First-principles data

Calculations on a R-3m TlErS2 (0001)/P-4m2 AlInP2 (100) [zincblende (110)] stack with r²SCAN+rVV10 with HSE06 band edges (remark: 4f levels left out) yield a valence-band edge of TlErS2 above that of AlInP2 of 0.716 eV and a conduction-band edge of TlErS2 above that of AlInP2 of 0.342 eV.
Calculations on a P21/c LaTaO4 (001)/R-3 CaPtF6 (01-12) stack with r²SCAN+rVV10 with HSE06 band edges yield a valence-band edge of LaTaO4 above that of CaPtF6 of 1.47 eV and a conduction-band edge of LaTaO4 above that of CaPtF6 of 1.83 eV.
With r²SCAN+rVV10 with HSE06 band edges, we obtain for an I4/mmm SrO2 (001)/R-3c AlF3 (01-12) stack a valence-band edge of SrO2 above that of AlF3 of 7.65 eV and a conduction-band edge of SrO2 above that of AlF3 of 1.61 eV.
Calculations on P42/mnm RuIn3(100) on P21/c La2SiO5(100) with r²SCAN+rVV10 with HSE06 band edges yield a valence-band edge of RuIn3 above that of La2SiO5 of 3.71 eV and a conduction-band edge of RuIn3 above that of La2SiO5 of -1.98 eV.
With r²SCAN+rVV10 with HSE06 band edges, we obtain for a R3m InSe (0001)/P2/c GdTaO4 (010) stack (remark: 4f levels left out) a valence-band edge of InSe above that of GdTaO4 of 2.54 eV and a conduction-band edge of InSe above that of GdTaO4 of -1.93 eV.
Calculations on a P63mc ZnO (10-10)/I41/a CaMoO4 (101) stack with r²SCAN+rVV10 with HSE06 band edges yield a valence-band edge of ZnO above that of CaMoO4 of 1.22 eV and a conduction-band edge of ZnO above that of CaMoO4 of -1.08 eV.
With r²SCAN+rVV10 with HSE06 band edges, we obtain for a Cmce BaB2Se6 (001)/Fd-3m Si (110) stack, fit 2 a valence-band edge of BaB2Se6 above that of Si of -1.28 eV and a conduction-band edge of BaB2Se6 above that of Si of 0.199 eV.
Calculations on a Fd-3m Si (100)/Aem2 Bi2TeO5 (100) stack with r²SCAN+rVV10 with HSE06 band edges yield a valence-band edge of Si above that of Bi2TeO5 of 1.02 eV and a conduction-band edge of Si above that of Bi2TeO5 of -0.951 eV.
With r²SCAN+rVV10 with HSE06 band edges, we obtain for a Fm-3m LiI (110)/P3121 GeO2 (10-11) stack a valence-band edge of LiI above that of GeO2 of 3.38 eV and a conduction-band edge of LiI above that of GeO2 of 2.91 eV.
With r²SCAN+rVV10 with HSE06 band edges, we obtain for a Cmcm Sr3Sn2O7 (100)/I4mm BaSrTi2O6 (110) [perovskite (100)] stack a valence-band edge of Sr3Sn2O7 above that of BaSrTi2O6 of -0.470 eV and a conduction-band edge of Sr3Sn2O7 above that of BaSrTi2O6 of 0.355 eV.
Calculations on a F-43m HfPdSn (110)/P-62m NaO (10-10) stack with r²SCAN+rVV10 with HSE06 band edges yield a valence-band edge of HfPdSn above that of NaO of 3.20 eV and a conduction-band edge of HfPdSn above that of NaO of -0.193 eV.
With r²SCAN+rVV10 with HSE06 band edges, we obtain for a F-43m ZnS (110)/Cmc21 Rb2Se3 (010) stack, fit 2 a valence-band edge of ZnS above that of Rb2Se3 of -0.824 eV and a conduction-band edge of ZnS above that of Rb2Se3 of 1.04 eV.
Calculations on Fm-3m K2Te(111) on P-3m1 ZrS2(0001) with r²SCAN+rVV10 with HSE06 band edges yield a valence-band edge of K2Te above that of ZrS2 of 1.21 eV and a conduction-band edge of K2Te above that of ZrS2 of 2.32 eV.
Calculations on a Fd-3m MgAl2O4 (111)/P63/mmc MoS2 (0001) stack with r²SCAN+rVV10 with HSE06 band edges yield a valence-band edge of MgAl2O4 above that of MoS2 of -0.332 eV and a conduction-band edge of MgAl2O4 above that of MoS2 of 5.49 eV.
Calculations on a Pnna BiTaO4 (010)/Fm-3m Rb2S (110) stack, fit 2 with r²SCAN+rVV10 with HSE06 band edges yield a valence-band edge of BiTaO4 above that of Rb2S of -2.20 eV and a conduction-band edge of BiTaO4 above that of Rb2S of -0.945 eV.
With r²SCAN+rVV10 with HSE06 band edges, we obtain for a P42/mnm MgF2 (110)/P-3m1 BaMg2P2 (0001) stack a valence-band edge of MgF2 above that of BaMg2P2 of -6.50 eV and a conduction-band edge of MgF2 above that of BaMg2P2 of 1.38 eV.
Calculations on Pnma MoO3(100) on Pnma Cs2S(100) with r²SCAN+rVV10 with HSE06 band edges yield a valence-band edge of MoO3 above that of Cs2S of -1.79 eV and a conduction-band edge of MoO3 above that of Cs2S of -1.80 eV.
With r²SCAN+rVV10 with HSE06 band edges, we obtain for R-3m RbNdS2(0001) on P63/mmc MoTe2(0001) (remark: 4f levels left out) a valence-band edge of RbNdS2 above that of MoTe2 of 0.661 eV and a conduction-band edge of RbNdS2 above that of MoTe2 of 2.53 eV.
With r²SCAN+rVV10 with HSE06 band edges, we obtain for an I-42d CuInSe2 (101)/P63/mmc ScAl3C3 (0001) stack a valence-band edge of CuInSe2 above that of ScAl3C3 of -1.08 eV and a conduction-band edge of CuInSe2 above that of ScAl3C3 of -1.07 eV.
With r²SCAN+rVV10 with HSE06 band edges, we obtain for a Pbam Pb3O4 (100)/F-43m AlSb (110) stack a valence-band edge of Pb3O4 above that of AlSb of -0.997 eV and a conduction-band edge of Pb3O4 above that of AlSb of -0.809 eV.
Calculations on Fm-3m LiF(100) on I4mm BaSrTi2O6(110) [perovskite (100)] with r²SCAN+rVV10 with HSE06 band edges yield a valence-band edge of LiF above that of BaSrTi2O6 of -2.64 eV and a conduction-band edge of LiF above that of BaSrTi2O6 of 5.91 eV.
With r²SCAN+rVV10 with HSE06 band edges, we obtain for P63mc CdS(10-10) on R-3m KLaTe2(10-14) a valence-band edge of CdS above that of KLaTe2 of -0.942 eV and a conduction-band edge of CdS above that of KLaTe2 of -0.709 eV.
Calculations on a Pnma Ca2SiO4 (100)/R3m GeTe (11-20) stack with r²SCAN+rVV10 with HSE06 band edges yield a valence-band edge of Ca2SiO4 above that of GeTe of -3.33 eV and a conduction-band edge of Ca2SiO4 above that of GeTe of 1.90 eV.
Calculations on an I41/a CaMoO4 (001)/P21/c Bi2O3 (010) stack with r²SCAN+rVV10 with HSE06 band edges yield a valence-band edge of CaMoO4 above that of Bi2O3 of -2.43 eV and a conduction-band edge of CaMoO4 above that of Bi2O3 of -0.672 eV.